Q: What does MS-B86bl give for In_{Ga} (8-fold site) in Co4 Ga3 Mg1 (R-3m) (1 in 12)?
A: The density of states within about 0.4 eV of the Fermi level is 0.356 states/eV per atom.